First-principles data

1. Ni3O5Se [R3, No. 146]: PBEsol+U+SOC (remark: doubtful: the cells may be in different spin or electronic states, so their differences needn't come from the stated change) calculated energy band gap 1.43 eV
2. ordered Rb0.5Na0.5MgSb [P4mm, No. 99]: HSE06 hybrid DFT calculated energy band gap 1.50 eV